First-principles data

crystal  system  method  remark  result
amorphous GeSe  reaction Ge-Ge + H2S → Ge-SH + H-Ge of one molecule with one Ge-Ge bond, at one 2.6 Å bond picked as typical, with the attacked Ge bonded to 3 Se and 1 Ge, and the leaving Ge to 2 Se and 1 Ge at angles of 94° and 103° to the bond  rev-vdW-DF2 on r²SCAN+rVV10 geometries  the same calculation in r2SCAN+rVV10 missed its lab check on reaction energies; a learned potential made the glass; the attacked bond doesn't fully break  reaction energy ΔE referenced to the isolated molecule and the bare glass, negative if favorable 1.38 eV
Hf₂Si₂O₅N₂ (amorphous)  reaction Si-O + NH3 → Si-NH2 + H-O of one molecule with one Si-O bond, average of 3 typical bonds  r²SCAN+rVV10  this method missed its lab check on reaction energies; a learned potential made the glass; the search is unsure in glasses with a metal; at some sites it includes a lasting rearrangement of the glass  reaction energy ΔE referenced to the isolated molecule and the bare glass, negative if favorable 0.93 eV
Si(110):H  reaction H* + H* → H2(g) (recombinative desorption) at two top atoms that face each other across a trough (Ge-H and Ge-H), periodic surface cell, 1.25 nm²  r²SCAN+rVV10  not checked against measurements  ΔE_rxn (separated products) 1.74 eV; E_rxn, adsorbed final state, no desorption 1.72 eV; energy of desorption of the gaseous product 0.02 eV
elementary step SiH₃CH₃* → CH₃* + SiH₃* on the Si-terminated tetragonal MoSi₂(112) slab bearing 5.6 I per nm²  cell cross-section 1.24 nm^2  RPBE//rev-vdW-DF2  not checked against measurements; the surface itself rearranges; the search may have missed a lower arrangement of the layer  ΔE_r (each adsorbed species calculated separately) 1.41 eV
MoNBr₂* + H* → MoNBr* + HBr* on the Mo/N-terminated β-Mo₂N(001) surface  -  r²SCAN+rVV10//rev-vdW-DF2  this method puts whole depositions too far uphill  ΔE_r (each adsorbed species calculated separately) 1.85 eV
the reaction Al(CH2CHCH2)I2* → Al(CH2CHCH2)I* + I* on Al-terminated NiAl(100)  -  r²SCAN+rVV10//rev-vdW-DF2  this method puts whole depositions too far uphill  ΔE_r (each adsorbed species calculated separately) -0.13 eV
dissociation of adsorbed Cp into adsorbed cyclo[CCHCHCHCH] and an adsorbed H atom on the Si-terminated Mo₅Si₃(110) surface  -  RPBE//rev-vdW-DF2  not checked against measurements  ΔE_r (each adsorbed species calculated separately) -0.31 eV
Si(100)-(2×1) slab fully I-capped at the dimers, one I per dimer atom  etch step (*Si)2(*SiI)SiI + Br(g) → (*Si)2SiIBr + *SiI• (Br• breaking the Si-Si dimer bond), 1.18 nm^2 surface supercell  HSE06-D3(BJ)//r²SCAN+rVV10  not checked against measurements; a ligand bridges two atoms, which the equation doesn't show; includes the strain of a crowded layer; without the halogen atom's spin-orbit coupling  reaction energy ΔE_r from the isolated reactants to the product 0.13 eV
otherwise clean Ge(001)-2×1, strained by +1.5% in its plane  reaction GeH3* → GeH2* + H* (decomposition of an adsorbed fragment; the group's H moves to a surface Ge atom that is two bonds from its site, and its Ge atom bonds to a surface Ge atom that is two bonds from its site) at the two atoms of one dimer (Ge-GeH3 and Ge-H), 2.64 nm² cell  HSE06-D3(BJ)//r²SCAN+rVV10  not checked against measurements; a state with two lone dangling bonds may have a lower, spin-polarized form  Δ_rE 0.06 eV
clean TiN(100) slab  etch step *NH2 + *NH → *N + NH3(g) (NH3 forming from NH2 and a neighbouring NH; once the site has reacted with 3 HBr), 1.16 nm^2 surface supercell  r²SCAN+rVV10  not checked against measurements; other bonds change too; the initial surface may have a lower form; the reference surface relaxed to a lower form  reaction energy to separated products at the most favourable site found 0.09 eV
hydroxylated monoclinic ZrO₂ (-111) surface with terminal OH, bridging OH and H₂O at 2.3, 2.3 and 2.3 nm⁻²  etch step *Zr + *OH + HI(g) → *Zr-I + H2O(g) (HI turning OH into H2O), supercell cross-section 1.33 nm²  r²SCAN+rVV10  not checked against measurements  reaction energy ΔE_r (free reactants → free products) -0.52 eV; energy change on forming the adsorbed products from the separated reactants -1.71 eV; desorption energy E_des of the volatile product 1.19 eV
Ni(PF₃)₂* → Ni(PF₃)* + PF₃* step on the Ni-terminated (100) facet of δ-Ni₂Si, indexed with b < a < c  -  r²SCAN+rVV10//rev-vdW-DF2  this method puts whole depositions too far uphill  ΔE_r (each adsorbed species calculated separately) -0.89 eV
CH₃CH₂I* → CH₂CH₂I* + H* on Mo(110) precovered with 10.7 CO/nm²  cell cross-section 1.12 nm^2  rev-vdW-DF2  not checked against measurements  ΔE_r (each adsorbed species calculated separately) 0.81 eV
the reaction AlH2(CH3O)* → AlH(CH3O)* + H* on Al-terminated D023-ZrAl3(110)  -  RPBE//rev-vdW-DF2  this method puts whole depositions too far uphill  ΔE_r (each adsorbed species calculated separately) 0.11 eV
a-SiBCN containing 8 at.% H (Si₂₈B₂₄N₅₄C₈H₁₀ cell)  reaction B-N + HBr → B-Br + H-N of one molecule with one B-N bond, one typical site, d(B–N) = 1.44 Å, attacked B bound to 2 N + 1 C, leaving N to 2 B + 1 Si, ∠(attacked–leaving–neighbor) = 98°, 129°  r²SCAN+rVV10  this method missed its lab check on reaction energies; the glass is a bond-switching model; this glass's gap and easiest reactions may be those of defects; the attacked bond doesn't fully break  reaction energy ΔE referenced to the isolated molecule and the bare glass, negative if favorable 0.50 eV
reaction Ni(CH2CHCH2)* → Ni* + CH2CHCH2* on Ni/Si-terminated NiSi(010) (axes b < a < c)  -  r²SCAN+rVV10//rev-vdW-DF2  this method puts whole depositions too far uphill  ΔE_r (each adsorbed species calculated separately) -0.14 eV